According to RPBE//rev-vdW-DF2, Ta(CH3O)2(NH)(ads) → Ta(CH3O)2(ads) + NH(ads) on ε-TaN(10-11) (N termination) has an activation energy (Ea) relative to the adsorbed reactant state of 0.92 eV. According to r2SCAN-D4//ωB97X-D3(BJ), the gas-phase dissociative ionization e⁻ + iPrCpH → iPrCp⁺ (rearranged) + H + 2 e⁻ (parent molecule: 1-isopropylcyclopentadiene) has a thermodynamic threshold (T = 0 K) of 10.25 eV. At the DFT-HSE06 level, O vacancy close to the Si(001)/HfO2 interface (in amorphous HfO2, 2.7 Å from interface 1 (HfO2 on the top Si(001) surface), site bonded to 3 Hf) (remark: one site in one model; a nearby site is lower; a lower state of another sort isn't counted; not converged with the cell's size; a lower structure may be missing; this method missed its lab check) shows an effective correlation energy U_eff at charge state +1 of -0.34 eV. According to r2SCAN+rVV10, an isolated slab with 3 metal-atom layers built from bulk P21/c HfO2 in the (011) orientation (no adsorbates) (remark: not checked against measurements; the k-mesh can miss a band edge) has an electron affinity (EA) from the bulk conduction band minimum, higher-vacuum-level face of 2.65 eV and an electron affinity χ of the lower-E_vac face, referenced to the bulk conduction band minimum of 2.00 eV. According to rev-vdW-DF2, the elementary step SiI3CH3* + * → CH3* + SiI3* on Si-terminated Mo3Si(110) has a C-Si bond length in the transition state (breaking bond) of 2.27 angstrom, a TS imaginary mode frequency with a frozen slab (absolute value) of 161 cm-1, a net Bader charge of the adsorbate at the transition state of -0.92 e and an E_ZPE(TS) − E_ZPE(IS) of -0.04 eV. At the DFT-r2SCAN level, an O atom (neighbours In at 2.09 Å (which has 6 O), In at 2.09 Å (4 O), In at 2.10 Å (6 O); 2.4 Å from the defect) at interstitial H (charge -1; as H on metal; nearest metals Ga at 1.7 Å, Ga at 1.8 Å, In at 2.7 Å, Zn at 3.0 Å and Ga at 3.3 Å) in In-Ga-Zn oxide (amorphous, 2:1:2 metal atomic ratio) (remark: not checked against measurements; a learned potential made the glass; usually not the lowest form at this charge; without the cell's charged background, about 0.2 eV higher per unit of positive charge; with the core hole its sign may differ) shows an initial-state chemical shift of the O 1s binding energy from its mean in the defect-free film of -0.70 eV and an initial-state O 1s core-level binding energy shift relative to the same atom in the defect-free structure of -0.77 eV. At the r2SCAN+rVV10 level, a supported cluster of 5 platinum atoms on bare β-Si3N4(0001) (most stable isomer lying flat on the surface) (remark: the surface is metastable, as it has a lower form) shows a minimum Pt–Pt distance within the cluster of 2.59 angstrom, a d_min to surface N of 1.96 angstrom, a Bader net charge on the supported cluster (positive = electron-deficient) of -1.45 e, a ms of the cluster (Hirshfeld, net) of 0.0 μB and an energy to detach the cluster from the support with its shape held frozen (positive if bound) of 18.93 eV. At the DFT-r2SCAN level, ZnO (P63mc) with La on 6.25% of the Zn sites (2.6×10²¹ cm⁻³) (periodic array of neutral dopants, at the undoped r2SCAN lattice, no spin-orbit coupling) (remark: the same calculation in HSE06 missed its lab check; the Fermi level is uncertain) shows a Fermi level relative to the valence band maximum of 2.942 eV and an optical band gap widening of 1.939 eV. At the PBEsol (partly with r2SCAN force constants) + T-matrix and Boltzmann transport level, the N vacancy in c-boron nitride (q = +1, defect density 1×10²⁰ cm⁻³, without phonon-carrier scattering) (remark: the same calculation in r2SCAN missed its lab check on dopants that give free carriers; the defect's scattering is probably a little low; from a small supercell, whose images affect the defect strongly; a lower structure may have been missed; this charge state may not be the stable one) shows a phononic thermal conductivity kph at 200 K of 810 W/(m·K), a phononic thermal conductivity kph at 400 K of 328 W/(m·K) and a phononic thermal conductivity kph at 600 K of 260 W/(m·K). At the PBE0-D3(BJ)/SMD//B3LYP-D4 level, the aqueous cleavage of the Si-N bond of SiF3-NHSiH3 (a cluster model of silicon nitride) by water (helped by H3PO4) (3 further explicit waters, etchant at 1 mol/L, associative path) (remark: this method missed its lab check; in ωB97M-V/SMD it lies below a neighboring minimum, so is no barrier from that side) shows a TS4 Gibbs energy ΔG referenced to the separate reactants at 25 °C (transfer of hydrogen) of -29.9 kJ/mol. At the PBEsol on rescaled r2SCAN geometries level, an additional Cl atom in a-MoN (in one cell, at the highest saddle of the easiest endless path, with nearby atoms Mo 2.24, Mo 2.32, Mo 2.41, Mo 2.43, N 2.44, N 2.47, N 2.56 Å away, without zero-point energy) (remark: not checked against measurements; for H in metallic glasses such barriers are mostly above the measured ones; a learned potential made the glass) shows a permeation activation energy EP per atom with respect to Cl2 gas of 2.79 eV. At the PBEsol + Landauer transport level, Ti-decorated Σ5 (210)[001] symmetric tilt GB in face-centred cubic Cu (substituted for Cu, areal solute concentration 7.0 atoms/nm²) (remark: the same calculation in r2SCAN missed its lab check on pure metals' clean boundaries; the solute changed the boundary's structure; may not be converged; the boundary changed form in its last relaxation) shows a solute contribution to the specific grain boundary resistance of 0.6 fΩ m², a specific resistance (resistance × area) of 0.739 fΩ m², a ⟨R⟩, average electron reflection probability of 46.1 % and a ballistic Landauer conductance per unit area of 0.6246 ×10¹⁵ S/m². At the r2SCAN with semicore states level, a Ga atom (bonded to 5 O at 1.85 to 2.05 Å) in InGaZnO4 with an amorphous structure (defect-free, melt-quenched sample 7) (remark: such values missed their lab check; a learned potential made the glass) shows a ⁷¹Ga C_Q of 18.0 MHz. At the CCSD(T)//ωB97X-D3(BJ) level, the gas-phase dissociative electron attachment e⁻ + WO2(NMe2) → WO(NMe2)⁻ + O (remark: not checked against measurements; a ground state's spin is unsure) shows a thermodynamic threshold (T = 0 K) of 6.36 eV. According to rev-vdW-DF2, Ru(CH3)(a) → Ru(CH2)(a) + H(a) on the Ru(0001) facet (remark: this method missed its lab check) has an activation energy (Ea) relative to the adsorbed reactant state of 0.52 eV. At the DFT-PBEsol level, Pca2₁ ZrO2 with 3.12% Ca on cation sites, compensated by vacancies on 1.56% of O sites ((111) film, -1% epitaxial strain, one Zr31CaO63 SQS supercell) (remark: not checked against measurements) shows a computed energy band gap (counting any defect levels) of 3.5 eV. According to r2SCAN with spin–orbit coupling, Sr3Al2Ge2 (space group Immm) (r2SCAN-relaxed structure, a < b < c) has a specific Sharvin conductance, (111) plane of 0.220 ×10¹⁵ S/m². According to r2SCAN+rVV10, an inhibitor layer of 1-octanethiol (bound by OctSH + OH* → C8H17S* + H2O) on a-Al2O3 with an OH site density of 7.2 sites/nm² (1.11 nm² surface unit cell) (remark: this method missed its lab check on layers' densities and losses; one patch of a glass that a learned potential made; the full layer is unfavourable at 200 °C and 100 Pa; the slab has a lower form) has a saturation coverage, until sites run out or further molecules gain over 0.7 eV less than the first of 4.5 molecules per nm². According to PBE0-D3(BJ)//ωB97X-D3(BJ), the gas-phase dissociative ionization e⁻ + ZnMe2(OMe2) → ZnMe2⁺ + Me2O + 2 e⁻ (remark: not checked against measurements) has a thermodynamic threshold (T = 0 K) of 9.02 eV. At the a mean-field microkinetic model on RPBE//rev-vdW-DF2 (worse than guessing on published processes) level, thermal atomic layer deposition of Ni2Si by sequential exposure to NiCl2, SiHCl3 and H2 on the Ni-terminated (100) surface of δ-Ni2Si (lattice parameters b < a < c) (doses: 10 Pa for 2 s then 100 Pa for 10 s then 100 Pa for 10 s, with 5 s purges) (remark: this model missed its lab check; growth from the precursor alone may be false; saturation is unsure, as dense layers rebuild the surface; a dose's limit may be the assumed depth at some temperatures) shows an ALD window start temperature (temperature scan 50 to 400 °C) of 175 °C and an upper bound of the ALD temperature window, 50–400 °C scan of 400 °C. According to r2SCAN+rVV10, the reaction Al-O + HF → Al-F + H-O of one molecule with one Al-O bond in amorphous HfAl2O5 (at one 1.82 Å bond picked as typical, with the attacked Al bonded to 5 O, and the leaving O to 3 Al at angles of 98° and 132° to the bond) (remark: this method missed its lab check on reaction energies; a learned potential made the glass; other bonds change too; the search is unsure in glasses with a metal; the molecule splits at another bond first; the attacked bond doesn't fully break) has a ΔE_rxn (vs. free molecule + empty glass, negative = favourable) of -0.38 eV. According to r2SCAN with spin–orbit coupling, BaAlGe (space group P-6m2) (crystal structure from r2SCAN) (remark: the lattice has imaginary phonons at 295 K in one or more functionals) has a resistivity–mean free path product for transport along a, constant-λ approximation of 18.2 ×10⁻¹⁶ Ω m², a ρλ along the c axis at constant λ of 42.4 ×10⁻¹⁶ Ω m² and a ρ0λ from the directionally averaged conductivity in the constant-mean-free-path approximation of 22.5 ×10⁻¹⁶ Ω m². According to PBEsol on rescaled r2SCAN geometries, interstitial C in Pd (space group Fm-3m) (most stable site, C next to 6 Pd, C taken from CH4 with release of H2) (remark: the same calculation in r2SCAN missed its lab check on heats of solution; run without spin, though r2SCAN would give the crystal moments) has an E_sol (no ZPE) of 1.65 eV and a solution energy with zero-point vibrational energy (ZPVE) evaluated at the r2SCAN level of 1.09 eV. At the DFT-r2SCAN level, Mn at the coincidence interface of Mo(110) with β-Si3N4(0001) (substituting for Mo 1.0 Å from the interface plane, one solute atom per 1.05 nm², matched at 15:2 surface cells, rotated by 19.5°, Si3N4 strained by 3.6% and 1.5%) (remark: not checked against measurements; an idealized interface, with no sites tried inside the Si3N4) shows a segregation energy ΔE_seg from a bulk Mo substitutional site (negative if bound) of -0.44 eV.